DFT results

Formula  Space group  System  Functional  Aluminum-27 nuclear quadrupole coupling eQV_zz/h [MHz]  Local spin population from Voronoi analysis [electrons]
wurtzite aluminium nitride  P63mc, no. 186  Ru atom occupying an Al lattice site (Ru(Al)), charge +2, spin 1/2, about Cs symmetry, nucleus: Al with 4 N at 1.85 to 2.01 Å, 3.03 Å from the atom with the most spin  r2SCAN on HSE06 geometries  12.5  0.013